Calculated properties

compound, symmetry, system, method, remark, result
model 2 of the a-SiO2/a-InGaZnO4 interface with a nearby oxygen vacancy, -, "interface 2, depth 4.4 Å into a-SiO2, 2 silicon neighbors", HSE06, one site in one model; one charge is only metastable; this method missed its lab check; includes rebonding, mass-weighted displacement ΔQ between the charge states (+2/+1) 5.5 amu^½ Å
Si-terminated ZrSi2(021) surface with one Si atom at 5.3 Å depth replaced by Al, -, axes c < a < b, r2SCAN+rVV10 on rescaled rev-vdW-DF2 geometries, the same calculation in rev-vdW-DF2 missed its lab check on pure metals, "substitution energy (Al taken from solid Al, Si returned to solid Si) 0.33 eV"
a 5-layer stack of WSe2 in AbA BaB CbC BcB CbC stacking, -, "sites lettered from the bottom, anions in capitals", HSE06 on r2SCAN+rVV10 geometries, not checked against measurements, mean electrostatic potential at layer 2's atoms minus layer 1's (from the bottom) 8.1 mV; mean electrostatic potential at layer 3's atoms minus layer 2's (from the bottom) 44.7 mV; mean electrostatic potential at layer 4's atoms minus layer 3's (from the bottom) 0.2 mV; mean electrostatic potential at layer 5's atoms minus layer 4's (from the bottom) -7.5 mV
Hf0.75Zr0.25O2 in the polar orthorhombic Pca2_1 phase, -, "0 GPa, one Hf24Zr8O64 quasirandom supercell, spatially uniform +P to −P switching, cross-plane oxygen motion through Pbcm", r2SCAN+rVV10, not checked against measurements, switching barrier 157.8 meV per formula unit; spontaneous polarization (half the charge switched along c) 67.8 μC/cm²
wurtzite Ga0.75Sc0.25N alloyed with In at 16.7% of the cation sites, -, "cell and ions relaxed to zero stress, single Ga28Sc12In8N48 SQS cell", HSE06 on r2SCAN+rVV10 geometries, this method missed its lab check, calculated band gap (counting any defect levels) 3.1 eV
"bare CoSi2(111), ending in a Si-Co-Si trilayer", -, "surface Co atom (bonded to 7 Si, and to S of the adsorbate; 0.6 Å below the adsorbate-free surface's top heavy atom) beside intact adsorbed SO2, coverage 0.91 per nm²", r2SCAN on r2SCAN+rVV10 geometries, -, "Bader charge of Co (ground state) -0.95 e; Bader charge of Co (with the core hole, counting its charge) -0.70 e"
the reaction AlHCl2* → AlHCl* + Cl* on Al/Ir-terminated IrAl(110), -, -, optB88-vdW//rev-vdW-DF2, this method puts whole depositions too far uphill; a bond is so stretched that an adsorbate may be little more than its pieces, reaction energy (each species adsorbed separately) 0.35 eV
formation of AlCl(OH)2(H2O) and Al(OH)3(H2O) from HCl and Al(OH)2(OAl(OH)2(H2O))(H2O) in aqueous solution, -, "undissociated solutes at 1 mol L⁻¹ in pure water, no explicit solvent molecules", r2SCAN-D4/SMD//B3LYP-D4, checked against only a few measurements, Gibbs energy of reaction at 25 °C 5.1 kJ/mol
SiCl2OH* → SiClOH* + Cl* on the Si-terminated (10-11) surface of hexagonal MoSi2, -, -, harmonic transition-state theory on RPBE//rev-vdW-DF2, -, "log10 of the forward rate constant in s⁻¹ (200 °C) 8.2; log10 of the forward rate constant in s⁻¹ (300 °C) 9.0; log10 of the forward rate constant in s⁻¹ (400 °C) 9.6; log10 of the backward rate constant in s⁻¹ (300 °C, per site at unit coverages) 7.5"
"tin-doped monoclinic HfO2, S.G. P21/c, 6.25% cation-site doping, 3.12% of O sites vacant and uncompensated", -, "cell and ions relaxed to zero stress, single Hf30Sn2O62 SQS cell", r2SCAN+rVV10, -, monoclinic angle 98.7 degrees; volume per cation site 34.14 Å³
gas-phase ion-pair formation e⁻ + Fe(acac)2 → Fe(acac)⁺ + acac⁻ + e⁻, -, acac: acetylacetonato, B2GP-PLYP-D3(BJ)//ωB97X-D3(BJ), not checked against measurements, thermochemical threshold energy at 0 K 8.35 eV
SiHCl3 adsorbed on Si(111) with monolayer CH3 termination of the top Si atoms, -, "molecular adsorbate, areal density 0.87 nm⁻²", HSE06-D3//r2SCAN+rVV10, not checked against measurements, adsorption energy (negative if bound) -0.36 eV
bare Co(0001) versus amorphous SiO2 with 4.1 OH per nm², -, "initial uptake of dicarbonyl(methylcyclopentadienyl)(nitrosyl)molybdenum with no inhibitor, precursor at 10 Pa", transition-state theory on rev-vdW-DF2//r2SCAN+rVV10 (no better than guessing on published processes), "this method missed its lab check on sticking probabilities; first steps on ideal surfaces, not a film's selectivity; one patch of a glass that a learned potential made; the slab has a lower form; this approach missed its lab check on selectivity; uptake on Co(0001) may be too high", log10 of the uptake rate on Co(0001) over that on SiO2 (150 °C) 15.3; log10 of the uptake rate on Co(0001) over that on SiO2 (250 °C) 13.4; log10 of the uptake rate on Co(0001) over that on SiO2 (350 °C) 12.0
anatase titanium dioxide, -, "nitrogen–nitrogen complex (N_O–N_O), charge +2, atom: N with 1 N at 1.24 Å and 3 Ti at 1.99 to 2.73 Å, part of the defect", r2SCAN ΔSCF, such values missed their lab check, core-level N 1s binding-energy shift (relative to N on O's site at charge -1) 4.28 eV; initial-state part of the N 1s shift (relative to N on O's site at charge -1) 3.68 eV; final-state (screening) part of the N 1s shift (relative to N on O's site at charge -1) 0.60 eV
α-quartz SiO2, P3221, "C on Si's site next to Ga on Si's site, charge -1, C1 symmetry, local vibrational mode: the 2nd highest of 5, in a phonon gap", PBEsol at r2SCAN's lattice, "its lab check passed, but had no case like this", harmonic wavenumber 957 cm-1
AsH(CF3) + H⁻ channel of DEA to gaseous AsH2(CF3), -, -, ωB97M-V//ωB97X-D3(BJ), not checked against measurements, thermochemical threshold energy at 0 K 2.35 eV
H3PO4-mediated Si–O bond cleavage of SiF3-OH in water, -, "associative pathway, 3 additional explicit waters, etchant concentration 1 mol/L", ωB97M-V/C-PCM//B3LYP-D4, this method missed its lab check; the vibrations don't confirm a saddle, "Gibbs energy of the first transition state relative to the separated reactants (Si-O forms, 25 °C) 23.4 kJ/mol"
4H-silicon carbide, P63mc, "palladium-on-silicon substitution (Pd_Si), Wyckoff 2b site, 4-fold coordinated by C, mean neighbour distance 1.89 Å", r²SCAN, -, Bader charge of the Pd atom (defect charge +2) 0.51 e; Bader charge of the Pd atom (defect charge +1) 0.47 e; Bader charge of the Pd atom (defect charge 0) 0.41 e; Bader charge of the Pd atom (defect charge -1) 0.35 e; Bader charge of the Pd atom (defect charge -2) 0.25 e
scission of the B–O bond in the borosilicate glass model cluster B(OH)2-OSi(OH)3 by aqueous NH2O⁻, -, "associative pathway, 3 additional explicit waters, etchant concentration 1 mol/L", ωB97M-V/SMD//B3LYP-D4, this method missed its lab check, electronic energy of the reactant complex relative to the separated reactants -103.5 kJ/mol; electronic energy of the first transition state relative to the separated reactants (B-O forms) -81.7 kJ/mol; electronic energy of the intermediate relative to the separated reactants (adduct) -120.2 kJ/mol; electronic energy of the second transition state relative to the separated reactants (B-O breaks) -72.7 kJ/mol; electronic energy of the product complex relative to the separated reactants -83.8 kJ/mol
"Pca2₁ Hf0.75Zr0.25O2 with 6.25% Sc on cation sites, compensated by vacancies on 1.56% of O sites", -, "0 GPa, Hf23Zr7Sc2O63 quasirandom supercell, single configuration, single domain, 1-axis on the long axis, 3-axis on the polarization vector as defined from cubic fluorite", GGA-PBEsol, not checked against measurements, piezoelectric constant e33 -1.22 C/m²; piezoelectric constant e31 -1.31 C/m²; piezoelectric constant e32 -1.37 C/m²; piezoelectric constant e15 -0.20 C/m²; piezoelectric constant e24 0.68 C/m²
Cu(111) with adsorbed GaCl3 and no other surface species or termination layer, -, "coverage 1.14 per nm², reacted: split into GaCl (on Cu) and 2 × Cl (on Cu), 2 Ga-Cl bonds opened", r2SCAN+rVV10, -, net Bader charge on the adsorbate's original atoms -0.89 e; work function change on adsorption 0.46 eV
Co(0001) with 7.1 Cl/nm² on the terrace, -, "etch step *CoCl + *Cl → CoCl2(g) (the Co is an adatom, and takes Cl from the terrace), 0.84 nm^2 surface supercell", r2SCAN+rVV10, not checked against measurements; the open-shell product is less sure, "overall barrier (largest rise from any state to a later one, desorption included) 2.36 eV"
ZnO (space group P63mc) doped with 1.2×10²¹ cm⁻³ F (2.78% of the O sublattice), -, "neutral dopants in a periodic supercell, undoped r2SCAN lattice parameters, without SOC", r²SCAN, the same calculation in HSE06 missed its lab check, calculated change in the band gap on doping (between the host-like band edges) -0.061 eV
ZrH2Cl + Cl⁻ channel of DEA to gaseous ZrH2Cl2, -, -, PBE0-D3(BJ)//ωB97X-D3(BJ), not checked against measurements; a structure keeps a stray imaginary mode, thermochemical threshold energy at 0 K 1.65 eV
gas-phase reaction MoOCl4 + H2 → Mo(O)HCl3 + HCl, -, -, transition-state theory on PBE0-D3(BJ), not checked against measurements, log10 of the rate per molecule in s⁻¹ under 100 Pa of the co-reactant (200 °C) -9.4; log10 of the rate per molecule in s⁻¹ under 100 Pa of the co-reactant (300 °C) -7.0; log10 of the rate per molecule in s⁻¹ under 100 Pa of the co-reactant (400 °C) -5.4
neutral K atom interacting with a second neutral K atom in vacuum, -, "lowest state found, V(r)/(Z_1Z_2e²/4πε_0r)", scalar-relativistic r2SCAN, not checked against measurements, screening function (1.1 Å apart) 0.0147; screening function (1.2 Å apart) 0.0117; screening function (1.3 Å apart) 0.00919; screening function (1.4 Å apart) 0.00723; screening function (1.5 Å apart) 0.00565; screening function (1.6 Å apart) 0.00438
gaseous YCp3, -, name: tris(cyclopentadienyl)yttrium, binary-encounter-Bethe (BEB) theory on Hartree-Fock orbitals with an ωB97M-V threshold, not checked against measurements; Hartree-Fock's electronic state may differ from DFT's, "electron-impact ionization rate coefficient (Maxwellian electrons, kT = 2 eV) 2.1e-15 m³/s; electron-impact ionization rate coefficient (Maxwellian electrons, kT = 3 eV) 1.2e-14 m³/s; electron-impact ionization rate coefficient (Maxwellian electrons, kT = 5 eV) 6.2e-14 m³/s; electron-impact ionization rate coefficient (Maxwellian electrons, kT = 10 eV) 2.8e-13 m³/s"
pristine a-InGaZnO4 after adsorption of 6.9 H/nm², -, "reaction H(g) → H(surface), 1.16 nm^2 surface supercell", RPBE//r2SCAN+rVV10, "not checked against measurements; a rebuilt layer, which a real surface needn't reach; one patch of a glass that a learned potential made", mean reaction energy (from zero up to this coverage) -2.70 eV
interstitial O in amorphous In-Ga-Zn oxide (In:Ga:Zn = 5:1:6), -, "at a site where it rests at charge 0 as a peroxide ion, with O bonded to Ga at 1.88 Å, In at 2.37 Å, and O bonded to Zn at 2.01 Å, Zn at 2.12 Å, In at 2.36 Å, Fermi level at the conduction band minimum, against ½O2", r²SCAN, "a learned potential made the glass; not checked against measurements, and a related check on crystals missed; a single hole may be bound too weakly; one site in one model; includes a lasting rearrangement of the glass", formation energy (charge -1) 0.11 eV
reaction H2* → 2 H* on Ru(0001) precovered with 1.3 dmpd per nm², -, "1.59 nm² cell, dmpd: 2,4-dimethylpentadienyl", RPBE//rev-vdW-DF2, -, activation barrier from the adsorbed reactant 0.14 eV; reverse activation barrier from the separately adsorbed products 0.67 eV; energy of the transition state relative to the gas-phase reactant -0.16 eV
charge-compensated Al-doped tetragonal HfO2 (P42/nmc) with Al on 12.5% of cation sites and vacancies on 3.12% of O sites, -, "on a (111) polar-phase template at -2% epitaxial strain, in its own energetically favored orientation, one Hf28Al4O62 quasirandom configuration", GGA-PBEsol, "the same calculation in r2SCAN+rVV10 missed its lab check; the tetragonal cell is distorted, and is tetragonal only on average", "mean static permittivity (at fixed strain) 24.6; static permittivity normal to the film (at fixed strain, with its fourfold axis at about 55° to the film's normal) 25.9; lowest principal static permittivity (at fixed strain) 18.8; middle principal static permittivity (at fixed strain) 26.3; highest principal static permittivity (at fixed strain) 28.8"
"hydroxylated m-HfO2(001), OH_br density = 7.6 nm⁻² (br = bridging)", -, "reaction O-Hf(C5H5)(NMe2)2* + H2O → O-Hf(C5H5)(NMe2)(OH)* + HNMe2 (co-reactant's ligand exchange; following O-H* + HfCp(NMe2)3 → O-Hf(C5H5)(NMe2)2* + HNMe2; the grafted Hf is bonded to two O and one OH of the surface), periodic surface cell, 1.06 nm²", RPBE//r2SCAN+rVV10, r2SCAN+rVV10 missed its lab check on barriers; a higher saddle may lie on the way; the barrier may be largely the molecule's release from another site, "activation barrier (from the adsorbed state) 0.93 eV; transition-state energy (relative to the separated reactants) 0.73 eV; reverse barrier (from the adsorbed products) 1.30 eV; overall barrier (largest rise from any state to a later one, desorption included) 0.93 eV"